DFT results

Calculations on a neutral Bi vacancy (site 2 of 2) in Bi3Pd12Zr in No. 123 (relative to the pure elements, supercell of 32 atoms) with r2SCAN+D3(BJ)-ATM (remark: doubtful: it includes the strain energy of another functional's geometry) yield a formation energy of 1.73 eV.